When C migration by the vacancy mechanism in GeO2 [P42/mnm] (rutile, on O's site, paired with a vacancy of O, charge 0, unpaired electrons: 2) is calculated with HSE06 (remark: In HSE06 the form with 0 unpaired electrons is 0.08 eV lower, and its own barrier is 2.84 eV), the 3D migration barrier is 2.81 eV and the highest transition state energy for dopant hopping is 2.65 eV. When O interstitial migration in wurtzite aluminum nitride (neutral charge state) is calculated with RPA+ on r2SCAN's orbitals (remark: this method missed its lab check), the 3D migration barrier is 1.96 eV. When Sr interstitial migration in apatite-type Sr5(PO4)3F (ion charge: 2, path: the easiest) is calculated with r2SCAN on a learned potential's paths, the migration barrier is 1.46 eV. When Be interstitial migration in monoclinic hafnia (2+ charge state) is calculated with r²SCAN (remark: this method missed its lab check), the ΔEm ([0 0 1] direction) is 0.59 eV. When vacancy-mediated Si diffusion on the B sublattice in zinc blende boron nitride (2- charge state) is calculated with CCSD(T) embedded in RPA+ (remark: this method missed its lab check), the 3D migration barrier is 3.93 eV. When W interstitial migration in 4H-silicon carbide [No. 186] (neutral charge state) is calculated with r²SCAN, the energy barrier for migration within the (0 0 1) plane is 2.94 eV and the three-dimensional diffusion barrier (upper limit) is 3.77 eV. We ran HSE06 on Hf migration by the vacancy mechanism in ZrO2 (monoclinic, on Zr's site, paired with a vacancy of Zr, charge -4) (remark: this method missed its lab check) and found that its ΔEm ([0 0 1] direction) is 2.98 eV. We ran RPA+ on r2SCAN's orbitals on N migration by the vacancy mechanism in Al2O3 (corundum, on O's site, paired with a vacancy of O, charge +1) (remark: this method missed its lab check) and found that its 3D migration barrier is 2.78 eV. When Ca vacancy (Vac_Ca) diffusion in rock salt quicklime [No. 225] (ion charge: 2, path: the easiest) is calculated with r2SCAN on a learned potential's paths, the migration barrier is 2.00 eV. We ran r2SCAN on a learned potential's paths on N interstitial migration in cubic antiperovskite Ca3BiN (path: the easiest) and found that its migration barrier is 0.79 eV. We ran CCSD(T) embedded in RPA+ on Ge interstitial migration in diamond-cubic carbon (2+ charge state) and found that its 3D migration barrier is 5.01 eV. We ran r2SCAN+rVV10 on a learned potential's paths on Sb vacancy (Vac_Sb) diffusion in gray antimony (Sb) (path: the easiest) and found that its migration barrier is 0.25 eV. We ran HSE06 on a learned potential's paths on In migration by the interstitial mechanism in In7GaP8 [F-43m] (charge: 3, path: the easiest) and found that its migration barrier is 0.96 eV. When Ni interstitial migration in orthorhombic disilicon dinitride oxide (1+ charge state, unpaired electrons: 1) is calculated with RPA+ on HSE06's orbitals (remark: this method missed its lab check), the ΔEm ([0 0 1] direction) is 0.17 eV. We ran r²SCAN on vacancy-mediated Al diffusion on the Zn sublattice in zinc blende ZnSe [No. 216] (1- charge state) and found that its 3D migration barrier is 1.54 eV and its highest transition state energy for dopant hopping is 1.54 eV. We ran r2SCAN on a learned potential's paths on Gd interstitial migration in Gd2WO6 [No. 19] (ion charge: 3, path: the easiest) and found that its migration barrier is 0.47 eV. We ran HSE06 on vacancy-mediated Cl diffusion on the Te sublattice in zinc blende ZnTe [No. 216] (1+ charge state) and found that its 3D migration barrier is 2.00 eV. When vacancy-mediated S diffusion on the P sublattice in zinc blende gallium phosphide (2+ charge state) is calculated with RPA+ on r2SCAN's orbitals (remark: The guest and the vacancy have formal charges of one sign, so they may repel, and be kept together only by the definition; this method missed its lab check), the 3D migration barrier is 2.63 eV. We ran r²SCAN on P interstitial migration in orthorhombic yttrium fluoride [No. 62] (1- charge state) and found that its barrier to migration in the [0 1 0] direction is 1.11 eV and its three-dimensional diffusion barrier (upper limit) is 1.19 eV. When vacancy-mediated Mo diffusion on the Ni sublattice in fcc nickel [No. 225] is calculated with r²SCAN, the 3D migration barrier is 1.17 eV, the highest transition state energy for dopant hopping is 1.17 eV, the activation energy of diffusion is 2.63 eV, the vacancy formation energy (Evf) is 1.52 eV and the Eb (solute–vacancy, positive = attractive) is 0.06 eV. When Ni (Fm-3m) is measured, the activation energy of diffusion is 68.9 kcal/mol, or 2.99 eV (for Mo, below 1 at% Mo). When Ti interstitial migration in hexagonal lanthana [No. 164] (4+ charge state) is calculated with r²SCAN (remark: The lowest form's or the saddle's largest moves, in the smaller cell and then in HSE06, add up to over 0.8 Å, so HSE06's value is less sure), the energy barrier for migration within the (0 0 1) plane is 1.02 eV and the three-dimensional diffusion barrier (upper limit) is 2.41 eV. We ran RPA+ on r2SCAN's orbitals on vacancy-mediated O diffusion on the S sublattice in bulk 2H-molybdenum disulphide (neutral charge state) (remark: At the highest saddle the closed shell isn't the lowest electronic state; If the spin changes on the way, to 2 unpaired electrons, the barrier in r2SCAN could be as low as 2.74 eV; If the spin changes on the way, to 2 unpaired electrons, the barrier in HSE06 could be as low as 2.54 eV; r2SCAN's gap at that k-point is only 0.29 eV in one structure, and the RPA is unsure at small gaps; this method missed its lab check) and found that its (0 0 1) in-plane migration barrier is 2.88 eV. When Ge vacancy (Vac_Ge) diffusion in Ge3Si [No. 115] (path: the easiest) is calculated with r2SCAN on a learned potential's paths, the migration barrier is 0.39 eV. We ran HSE06 on Be interstitial migration in tetragonal tin monoxide [No. 129] (2+ charge state) and found that its energy barrier for migration within the (0 0 1) plane is 0.95 eV.